crystal, theory, remark, barrier to cross the sheet from its landing position [eV]
single Pt atom on free-standing graphene with a divacancy co-doped by N and O alternating over its 4 rim sites, HSE06+rVV10 on r2SCAN+rVV10 geometries, not checked against measurements; a trap on the path costs more to leave; leaving the opening costs more; this method shows no barrier at that structure, -0.02